Calculated properties

At the r²SCAN molecular dynamics level, the recoil ejection of O from the surface of fluorinated α-Al₂O₃(0001) with 5.1 singly coordinated and 5.1 bridging F per nm² (kick along the outward normal to the O atom, which has 3 O-Al bonds to the surface and lies 2.37 Å below the highest atom, 1.37 nm² cell at 0 K) (remark: not checked against measurements; it probably has to squeeze past another atom) shows a threshold recoil energy Eth of 13.5 eV and a ratio of the recoil energy threshold to the removal energy with atoms held fixed of 1.34.
According to r²SCAN molecular dynamics, the recoil ejection of GaCl from the surface of surface obtained by adding 1.5 Cl atoms per nm² to the bare (110) face of GaAs (kick along the outward normal to the group GaCl as a whole, which has 3 Ga-As bonds to the surface and whose Ga lies 1.79 Å below the highest atom, 1.35 nm² cell at 0 K) (remark: not checked against measurements; the threshold for a recoil of one of its atoms alone could be quite different) has a threshold recoil energy Eth of 4.89 eV and a ratio of the recoil energy threshold to the removal energy with atoms held fixed of 1.37.
At the r²SCAN molecular dynamics level, the recoil ejection of SiCl2 from the surface of reconstructed NH₂,NH-terminated amorphous Si₃N₄ after addition of HCl at 6.9 per nm² (kick along the outward normal to the group SiCl2 as a whole, which has 2 Si-N bonds to the surface and whose Si lies 4.09 Å below the highest atom, 1.16 nm² cell at 0 K) (remark: not checked against measurements; a weaker kick already tears the group apart; a learned potential made the glass; the threshold for a recoil of one of its atoms alone could be quite different) shows a threshold energy for recoil ejection of Si in the form of SiCl of 27.6 eV.
At the r²SCAN molecular dynamics level, the recoil ejection of O from the surface of initially bare Al(111), then modified (added O: 4.8 per nm²) (kick along the outward normal to the O atom, which has 3 O-Al bonds to the surface and lies 0.01 Å below the highest atom, 0.83 nm² cell at 0 K) (remark: this method missed its lab check on differences between elements' cohesive energies) shows a threshold recoil energy Eth of 9.59 eV and a ratio of the recoil energy threshold to the removal energy with atoms held fixed of 1.22.